Calculated properties

## diamond cubic Si (No. 227), N–Au complex (N_Si–Au_Si), charge 0, spin 1, about C3v symmetry, nucleus: Si with 4 Si at 2.34 to 2.36 Å, 3.82 Å from the atom with the most spin, mean of 3 alike
r2SCAN on HSE06 geometries results
remark: the ground state is unsure
Voronoi spin population of the atom: 0.005 electrons